We ran r2SCAN on the V_N^{×} defect (site 4 of 7) in Al4Ga4N7P [Cm] (vs. pure elements, 32 atoms/cell) and found that its formation energy E_f is 4.02 eV.
We ran PET-OMAD-S (machine-learned potential) on the In_Y^{×} defect in In2Pt4YCa [P-6m2] (vs. pure elements, 32 atoms/cell) and found that its formation energy E_f is 2.21 eV.
When a neutral Zr vacancy (site 1 of 3) in Zr2S3 [R-3] (40-atom cell, Zr-rich) is calculated with PET-OMat-S (machine-learned potential), the formation energy E_f is 1.99 eV.
We ran vdW-DF2 on the V_Ta^{×} defect in AlTa4Ge [I422] (vs. pure elements, 24 atoms/cell) (remark: doubtful: it includes the strain energy of another functional's geometry) and found that its formation energy E_f is 1.55 eV.
We ran WC on the Se_S^{×} defect (next to 1 Mg and 3 Zn) in ordered Mg0.25Zn0.75S0.5Se0.5 [R3m] (vs. pure elements, 32 atoms/cell) (remark: doubtful: it includes the strain energy of another functional's geometry) and found that its formation energy E_f is 0.29 eV.
When a neutral Ca-on-Zn antisite in CaZnGa3 [I-4m2] (25-atom cell, from the pure elements) is calculated with PBEsol, the formation energy E_f is 0.97 eV.
When the V_Sb^{×} defect in Ti6CSb2 [P-62m] (vs. pure elements, 27 atoms/cell) is calculated with optPBE-vdW (remark: doubtful: it includes the strain energy of another functional's geometry), the formation energy E_f is 2.93 eV.
We ran LDA on a neutral Ga interstitial in Ga2Al2AsSb3 [Cm] (48-atom cell, from the pure elements) (remark: doubtful: it includes the strain energy of another functional's geometry) and found that its formation energy E_f is 1.32 eV.
We ran HSE06 on a neutral Cu vacancy (site 1 of 4) in Pt2AuCu9 [P4/mmm] (48-atom cell, from the pure elements) (remark: doubtful: it includes the strain energy of another functional's geometry) and found that its formation energy E_f is 0.86 eV.
When the V_Pd^{×} defect (14-fold site) in Cu4Pd8Y [C2/m] (vs. pure elements, 26 atoms/cell) is calculated with PBEsol, the formation energy E_f is 1.58 eV.
We ran PET-OMAD-S (machine-learned potential) on the V_La^{×} defect (next to 3 Al and 4 Si) in AlLa2Si [Amm2] (vs. pure elements, 48 atoms/cell) and found that its formation energy E_f is 2.30 eV.
We ran MACE-MPA-0 (machine-learned potential) on the V_Cu^{×} defect in CuLaCaSSe2 [Cmcm] (vs. pure elements, 36 atoms/cell) and found that its formation energy E_f is -0.21 eV.
We ran PET-OMat-S (machine-learned potential) on the H_i^{×} defect in Sn2AuSb [R-3m] (vs. pure elements, 28 atoms/cell) and found that its formation energy E_f is 0.88 eV.
When a neutral Ti vacancy (site 1 of 2) in Ti2Co2Cu2GaAl [P-4m2] (32-atom cell, from the pure elements) is calculated with PBEsol, the formation energy E_f is 1.49 eV.
We ran r²SCAN+D3(BJ)-ATM on the V_Zr^{×} defect in AgZr2Sc2 [I4/mmm] (vs. pure elements, 25 atoms/cell) and found that its formation energy E_f is 2.46 eV.
We ran PET-OMat-S (machine-learned potential) on the V_Sb^{×} defect (site 1 of 3) in Al5InP3Sb3 [P3m1] (vs. pure elements, 48 atoms/cell) and found that its formation energy E_f is 0.83 eV.
We ran TPSS on a neutral O interstitial in KGeO6I [P312] (27-atom cell, from the pure elements) (remark: doubtful: it includes the strain energy of another functional's geometry) and found that its formation energy E_f is 1.99 eV.
We ran HSE06 on the V_Si^{×} defect (next to 3 Co and 1 Ni) in NiCoHfSi3 [R3m] (vs. pure elements, 24 atoms/cell) (remark: doubtful: it includes the strain energy of another functional's geometry) and found that its formation energy E_f is 1.94 eV.
When the Ca_Ba^{×} defect in ordered Ba0.5Ca0.5ZnGe [P-3m1] (vs. pure elements, 24 atoms/cell) is calculated with LDA (remark: doubtful: it includes the strain energy of another functional's geometry), the formation energy E_f is 0.52 eV.
When a neutral Ta interstitial in Ti5TaC5 [P-1] (33-atom cell, from the pure elements) is calculated with PBEsol, the formation energy E_f is 4.48 eV.
When the V_Si^{×} defect (site 2 of 2) in LuSi2TaO8 [I-4m2] (vs. pure elements, 36 atoms/cell) is calculated with SevenNet-l3i5 (machine-learned potential), the formation energy E_f is 11.75 eV.
We ran PBEsol on a neutral Ti vacancy (next to 10 Ge) in Ti4GaGe7 [C2] (48-atom cell, from the pure elements) and found that its formation energy E_f is 2.83 eV.
When the Ti_Al^{×} defect (site 1 of 2) in Al3Ru6TaTi2 [P-3m1] (vs. pure elements, 36 atoms/cell) is calculated with r²SCAN+SOC, the formation energy E_f is -0.17 eV.
We ran PBEsol on a neutral Ba vacancy in BaMg6Sn2 [P4/mmm] (36-atom cell, from the pure elements) (remark: doubtful) and found that its formation energy E_f is 3.24 eV.